Computed values

Cd2STe (#156) ((0001) plane strained biaxially by +1.5%) was studied in GGA-PBEsol, where its frequency of the lowest Γ-point optical mode (negative values denote imaginary frequencies) equals 30.53 cm-1.